{"compound": "Be2Zn4SSe5", "space_group": "P3m1, no. 156", "system": "neutral S-on-Se antisite defect (site 4 of 5), 48-atom cell, from the pure elements", "method": "optB86b-vdW", "remark": "doubtful: it includes the strain energy of another functional's geometry", "E_form [eV]": -0.61}
{"compound": "Pd5SnSi", "space_group": "P4/mmm, no. 123", "system": "neutral Sn vacancy defect, 28-atom cell, from the pure elements", "method": "r2SCAN+rVV10", "E_form [eV]": 3.54}
{"compound": "MgAg2GeTe4", "space_group": "I-42m, no. 121", "system": "neutral Ge-on-Mg antisite defect, 32-atom cell, from the pure elements", "method": "DFT-r2SCAN", "E_form [eV]": 2.56}
{"compound": "BaIrNiAs2", "space_group": "I-4m2, no. 119", "system": "neutral Ba vacancy defect, 25-atom cell, from the pure elements", "method": "DFT-r2SCAN", "E_form [eV]": 2.60}